Computed values

Crystal	Case	Theory	Remark	Bader charge of C with the core hole (hole charge included) [e]	Bader electrons gained by the adsorbate upon core-hole creation (overestimates the charge transfer)
bare Cu(111)	C atom (bonded to 3 H and O; one of 2 alike) of intact adsorbed SiMe2(OMe)2, coverage 1.14 per nm²	r2SCAN on r2SCAN+rVV10 geometries	the hole is probably overscreened in this small cell	-0.63	0.40